First-principles data

[DFT (PBEsol)] Cd3Zn3SSe5 (P3m1, No. 156): calculated largest energy gap near the Fermi level = 0.573 eV, calculated ε(lowest unoccupied) − ε(highest occupied) = 0.573 eV
[HSE06 hybrid DFT] Ga5Al2PAs6 (I-4m2, No. 119): calculated largest energy gap near the Fermi level = 1.665 eV, calculated ε(lowest unoccupied) − ε(highest occupied) = 1.665 eV